First-principles data

crystal; symmetry; system; theory; remark; result; experiment
osmium digermanide (OsGe2); P4/mmm, tetragonal; -; DFT-PBEsol; -; cell volume per atom 16 Å³ per atom; -
ZnNiLuSi2; I-4m2, tetragonal; -; DFT-r2SCAN; -; line resistivity at 8 nm linewidth and 300 K (square cross-section, r2SCAN) 35.9 micro-ohm cm; -
Ti3BeB5; P-62m; -; phonons alone in PBEsol, at 300 K; -; electronic mean free path ℓ at T = 300 K 20.3 nm; -
WNbGeSi3 (110); P4mm, tetragonal; -; DFT-r2SCAN; -; γ_surf 2.1 J/m2; -
Ge2SiAs; R-3m; -; r²SCAN+rVV10; -; calculated bandgap energy 0.0 eV; -
silver antimony telluride (AgSbTe2); R3m, rhombohedral; -; DFT-HSE06; -; calculated E_g^dir 1.11 eV; -
Pb2HgSe3; R3m; -; DFT-HSE06; -; calculated bandgap energy 0.9 eV; -
Zr4N3 (001); P4/mmm, tetragonal; -; DFT-PBEsol; -; γ_surf 1.6 J/m2; -
MoZr2; P-3m1, trigonal; -; r²SCAN+D4; -; net magnetic moment μ 0.0 μB/atom; -
silicon telluride (Si2Te3); P6_3/mmc, hexagonal; -; DFT-r2SCAN; -; "width of the photon-energy range with indefinite permittivity 0.38 eV; CIELAB chroma C*_ab 3; lightness in CIE L*a*b* colour space 75; a* (CIE 1976 L*a*b*) -1; b* value -3; lowest of the three principal plasma energies 1.80 eV"; -
Sr4Sb2Se (111); Cc, monoclinic; -; r²SCAN+rVV10; may be polar; γ_surf 0.7 J/m2; -
Ga2Al2Hf3Sn2O16; C2/m; -; DFT-r2SCAN; -; formation energy -2.8 eV atom⁻¹; -
tetragonal scheelite BiVO4; I41/a; -; HSE06 with spin-orbit coupling where it matters, averaged at 300 K, over all directions; -; average effective mass of holes with the HSE06 hybrid functional 1.20 m₀; -
Al2ZnGeN4; P-42m, tetragonal; -; DFT-r2SCAN; -; "G 118 GPa; Young's modulus 297 GPa"; -
Bi2Ba4S; Pbam, orthorhombic; -; r²SCAN+rVV10; -; net magnetic moment μ 0.0 μB/atom; -
TiSr2GeO6 (110); Fm-3m, cubic; -; DFT-r2SCAN; -; γ_surf 1.3 J/m2; -
Mg6NO10H7F4; P2_1, monoclinic; -; r²SCAN+rVV10; -; "G 22 GPa; Young's modulus 56 GPa"; -
TaSn2Pb4AsO13 (100); Pmn2_1, orthorhombic; -; DFT-r2SCAN; -; γ_surf 0.9 J/m2; -
wurtzite aluminum arsenide; P6_3mc, hexagonal; temperature: 300; DFT-r2SCAN; -; "r2SCAN-BTE phonon thermal conductivity at 300 K, maximised over all directions 86.02 W m-1 K-1; r2SCAN-BTE orientationally averaged lattice thermal conductivity at 300 K in the isotopically pure limit 85.52 W m-1 K-1; Γ_4ph/Γ_total of heat-carrying phonons at 300 K (r2SCAN, BTE) 19.0 %; phonon mean free path at 50% cumulative lattice thermal conductivity at 300 K (BTE, r2SCAN) 339.0 nm; a-axis lattice thermal conductivity at 300 K (r2SCAN, phonon BTE) 86.02 W m-1 K-1; b-axis lattice thermal conductivity at 300 K from the Boltzmann transport equation with r2SCAN 86.02 W m-1 K-1"; AlAs (F-43m): thermal conductivity 0.8 W/(cm K) (300 K)
SrAlGeO3(BO3); P-3; -; PBE0; -; net magnetic moment μ 0.0 μB/atom; -
ZrSc3C3O; Pmmm, orthorhombic; -; DFT-r2SCAN; -; formation energy -1.4 eV atom⁻¹; -
Hf3S4; Pnnm, orthorhombic; -; Boltzmann transport at a constant relaxation time (r²SCAN's bands fitted to HSE06's, with spin-orbit coupling); -; complexity factor N_v*K* at a hole doping level of 10²⁰ cm⁻³ and T = 300 K 2.4; -
Al3LiGeSb2; P3m1, trigonal; -; DFT-r2SCAN; -; cell volume per atom 24 Å³ per atom; -
wurtzite magnesium sulfide; P6_3mc, hexagonal; -; MPB, on r²SCAN+rVV10 with the gap of HSE06; -; lower wavelength bound of a waveguide's anomalous-dispersion regime 719 nm; -
L12-ordered Ni3Co (110); -; -; DFT-r2SCAN; -; workfunction 4.5 eV; -
chlorofluoromethane (CH2ClF); P2_1, monoclinic; (100) face; r²SCAN+rVV10; -; γ_surf 0.1 J/m2; -
Fe2Co; I4/mmm; (116) surface; DFT-r2SCAN; -; γ_surf 2.9 J/m2; -
ZrYB4; P6/mmm, hexagonal; -; DFT-r2SCAN; -; bulk modulus K 202 GPa; -
AlBaLiTe3; Cmcm, orthorhombic; -; r²SCAN with the gap of HSE06, with independent particles; -; "imaginary refractive index k of the film at 532 nm 0.10; index of refraction of the film at 532 nm 2.83"; -
sphalerite-type cadmium selenide; -; temperature: 300; Boltzmann equation in PBEsol; -; "average phonon thermal conductivity at 300 K from Boltzmann transport with the PBEsol functional 8.59 W m-1 K-1; phonon thermal conductivity κ_ph in the direction where it is lowest, from the Boltzmann equation with the PBEsol functional at 300 K 8.59 W m-1 K-1; lattice thermal conductivity anisotropy κ_max/κ_min at 300 K (PBEsol, BTE) 1.00; average phonon linewidth-to-frequency ratio at 300 K from the Boltzmann transport equation with PBEsol 2.64 %; interband tunnelling share of κ_lat at 300 K (Boltzmann equation, PBEsol functional) 1.60 %"; CdSe (P63mc): thermal conductivity 9 W/(m K) (300 K, approximate)
Hg2Zn3Se5; C2; bands: hse06, direction: fastest, kelvin: 300, field: 100, length: 50; ensemble Monte Carlo (on r²SCAN's valleys corrected by HSE06); -; "peak electron drift velocity 1.87 10⁷ cm/s; field E at which electron v_d reaches 90% of v_max 13 kV/cm; electron peak-velocity field 17 kV/cm; drop in electron drift velocity from its peak to its value at twice the peak field 34 %; electron drift velocity at 100 kV/cm 0.67 10⁷ cm/s; electron ⟨E⟩ at 100 kV/cm 1.274 eV"; -
HgZnSi2As4; I-4; gap: own, wavelength: 1064, thickness: 500; r²SCAN with independent particles and HSEsol's gap, where absorption reaches 1 per μm; -; threshold energy hν for an absorption coefficient of 1 per micron 1.63 eV; -